Calculated properties

| Crystal | Symmetry | System | Method | Remark | Result | experiment |
|---|---|---|---|---|---|---|
| BaSbO3 | R-3 | biaxially strained by -0.75% in the (11-20) plane | HSE06 | - | c 14.51 Å; density ρ 6.777 g cm⁻³; ⟨dNN⟩ 2.178 Å; smallest first-neighbour distance of oxygen 1.996 Å; longest O bond length in the first coordination shell 2.248 Å; out-of-plane strain ε⊥ for the (11-20) orientation 0.721 % | - |
| SrPd2Ge2 | I4/mmm | - | PBEsol+DMFT | - | calculated E_gap 0.00 eV | band gap 0 eV (ThCr2Si2 type, a metal, no gap) |
| Cs2Li2SnO4 | C2/m | - | PBEsol+D3(BJ) | - | hole effective mass (harmonic mean over directions) 1.706 m₀ | - |
| MgCd4Se5 | I-4 | - | PBEsol | - | K0 51 GPa | - |
| alpha-AuO2F6 | - | external pressure of 2 GPa | HSE06+D3(BJ) | - | softest optical mode frequency at q = 0 (negative if unstable) 87.49 1/cm | - |
| Pb4CdHgS4Se2 | P1 | - | GLLB-SC | - | calculated E_gap 1.08 eV | - |
| Ba5OSe4 | Immm | - | r2SCAN+D3(BJ) | - | mean electronic dielectric constant ε∞ 4.730; isotropically averaged refractive index n(λ → ∞) 2.175 | - |
| Pd2Ni2GeSi | P4mm | - | r2SCAN | - | cell parameter a 3.568 Å; c 6.144 Å; density ρ 9.151 g cm⁻³; ⟨dNN⟩ 2.343 Å | - |
| InSbS4 | P2/m | - | MACE-MPA-0+D3(BJ) (machine-learned potential) | doubtful: it relaxed to a cell whose proportions differ from the given one's by over 8% | softest optical mode frequency at q = 0 (negative if unstable) 74.41 1/cm | - |
| AuSeCl | P-1 | - | LDA | - | K0 30 GPa | - |
| Ru3Zn | P4/mmm | - | r2SCAN | - | V/N 13.5 A^3/atom | - |
| K2PbSnAs2 | P3m1 | - | HSE12s | - | calculated E_gap 0.59 eV | - |
| ZrAl | P4/mmm | - | r2SCAN+D3(BJ) | - | V/N 18.9 A^3/atom | - |
| B11 TiCu | - | biaxially strained by +2.4% in the (100) plane | EAM (force field) | without LO-TO splitting | ω_max(Γ) 264 1/cm | - |
| aluminium sulphide | C2/m | - | HSE06 | - | calculated E_gap 2.66 eV | Al2S3 (wurtzite): band gap 4.1 eV (298 K) |
| ScGaAl | P-6m2 | - | PBEsol | - | DOS within ~0.2 eV of EF 0.377 states/eV per atom; Fermi velocity averaged over the Fermi surface 5.518 10⁵ m/s; modulus of rigidity (Hill average) 67.10 GPa; E_Hill 161.6 GPa; second-order elastic constant C11 184.6 GPa; second-order elastic constant C12 51.69 GPa | - |
| Ga7N2P2As3 | R3m | biaxially strained by +1.5% in the (0001) plane | PBE0 | doubtful: the k-points may have missed a band edge, or a crossing of bands | calculated E_gap 0.35 eV | - |
| Ba3Sb2S4Te2 | R-3m | - | BEEF-vdW | - | hole effective mass (harmonic mean over directions) 1.773 m₀ | - |
| magnesium metastannate | P2_1/m | biaxially strained by -3% in the (001) plane | HSE06+D3(BJ) | - | calculated Eg (direct) 3.314 eV; E_strain 11.99 meV atom⁻¹; mean biaxial stress (tension positive) -4.955 GPa | - |
| Mo2Si | P-62m | - | TPSS | - | DOS within ~0.2 eV of EF 0.607 states/eV per atom | - |
| In5GaSb6 | C222 | - | r2SCAN | - | softest optical mode frequency at q = 0 (negative if unstable) 41.12 1/cm; average lattice thermal conductivity at room temperature 11.12 W m⁻¹ K⁻¹; mean phonon thermal conductivity κph at room temperature, excluding phonon-isotope scattering 11.17 W m⁻¹ K⁻¹ | - |
| Hf3NbRh2 | P4/mmm | - | PET-MAD-S 1.6 (machine-learned potential) | - | V/N 18.1 A^3/atom | - |
| Zn5S3Te2 | C2 | - | SOGGA11 | - | conduction-band effective mass 0.14 m₀ | - |
| Sc3AgAl2 | P4/mmm | - | HISS | doubtful: it relaxed to a cell whose proportions differ from the given one's by over 8% | DOS within ~0.2 eV of EF 0.462 states/eV per atom | - |